1. W4TaMo3 [Pm]: r2SCAN meta-GGA computed band gap 0.00 eV
2. galena (PbS) [Fm-3m]: r²SCAN+rVV10 computed band gap 0.50 eV; vs experiment: band gap 0.42 eV (300 K)
3. Bi4S4Br3Cl [Pm]: HSE06 hybrid DFT computed band gap 2.60 eV
4. scheelite calcium tungsten oxide: HSE06@PBE computed band gap 5.84 eV
5. zinc(II) oxide (ZnO), (10-10) facet, 5.7 Å thin film: HSE06@PBE computed band gap 2.99 eV; vs experiment: bulk ZnO (wurtzite, P63mc): band gap 3.2 eV
6. NaGaSe2 [I4/mcm]: PBE0@PBE computed band gap 3.19 eV
7. Cd3S2Te [C2/m]: HSE06 hybrid DFT computed band gap 0.00 eV
8. Mg3STe2(11-20) [P3m1], 4.4 Å thin film: HSE06@PBE computed band gap 3.44 eV
9. YTaSi2 [Pmc21], (010) surface, 5.3 Å film: DFT (PBE) computed band gap 0.00 eV
10. L12 TiNi3 [Pm-3m], (111) surface, 4.1 Å film: r2SCAN meta-GGA computed band gap 0.00 eV
11. Ga3AlP3As [Cm]: HSE06@PBE computed band gap 1.97 eV
12. TlTiPSe5 [C2/m]: r2SCAN meta-GGA computed band gap 1.10 eV
13. trigonal tellurium(0001) [P3_121], 11.9 Å thin film: DFT (PBE) (remark: doubtful: the gap is so narrow that the bands may be crossed or inverted) computed band gap 0.04 eV; vs experiment: bulk Te (P3121): band gap 0.33 eV (298 K)
14. rubidium monoxide (Rb2O) [R-3m]: BLYP computed band gap 0.25 eV
15. InGaS2, sheet: HSE06 hybrid DFT computed band gap 3.08 eV
16. 1T-tin(IV) selenide, ultrathin sheet, N = 2 layers: PBEsol+D3(BJ) computed band gap 0.59 eV; vs experiment: bulk SnSe2 (trigonal, P-3m1): band gap 0.97 eV (indirect)